Within r2SCAN+rVV10, a-Se₈₀P₁₅As₅ (remark: a learned potential made the glass) is found to have a density ρ of 3.971 g cm⁻³, an E-modulus of 13.2 GPa, an average CN of 2.21, a mean bond length ⟨d⟩ of 2.335 Å and an energy of formation from the elements of 0.0465 eV/atom.
amorphous Fe₈₂B₁₀Co₈ alloy was studied in r2SCAN (remark: a learned potential made the glass), where its density ρ equals 7.578 g cm⁻³, its average CN equals 12.5, its mean bond length ⟨d⟩ equals 2.530 Å and its energy of formation from the elements equals 0.0797 eV/atom.
Within r2SCAN, a-MgO-Al₂O₃-SiO₂ (molar ratio 56.4:25.4:18.2) (remark: a learned potential made the glass) is found to have a form. energy of -2.986 eV/atom.
amorphous Zn47Hf24Sn23In6 oxide was studied in r2SCAN (remark: a learned potential made the glass), where its total dielectric constant (electronic + ionic) equals 16.1.